TiTaCo (space group Fmmm) (+1.5% biaxial strain in the (010) plane) was studied in r²SCAN, where its lattice constant a equals 5.114 Å, its lattice constant b equals 8.255 Å, its lattice constant c equals 8.599 Å, its density equals 10.53 g/cm³, its mean distance to the nearest neighbour equals 2.556 Å and its shortest distance from Co to its first shell of neighbours equals 2.535 Å. magnesium germanide (Mg2Ge) (space group #189) was studied in r²SCAN, where its density equals 3.396 g/cm³, its mean distance to the nearest neighbour equals 2.746 Å, its lattice constant a equals 7.072 Å, its lattice constant c equals 4.106 Å and its shortest distance from Mg to another atom equals 2.670 Å. Experiment gives Mg2Ge (Fm-3m) a density of 3.09 g/cm³ (298 K). Within HSE06+D3(BJ), C6H15N3O7 (space group #4) is found to have a calculated smallest direct gap of 5.853 eV. Mg3SnPb2As3Sb3 (space group #8) was studied in PBEsol, where its bulk modulus equals 37 GPa.